First-principles data

Calculations on the gas-phase dissociation Co(vtms)(CO)(NO) → Co(CO)(NO) + SiMe3(vinyl) (vtms: vinyltrimethylsilane) with r2SCAN-D4//ωB97X-D3(BJ) (remark: not checked against measurements) yield a BDE(0 K) of 1.96 eV.

Calculations on the gas-phase dissociation Co(NH2)(cod) → Co(cod) + NH2 (cod: 1,5-cyclooctadiene) with PBE0-D3(BJ)//ωB97X-D3(BJ) (remark: not checked against measurements) yield a BDE(0 K) of 3.21 eV.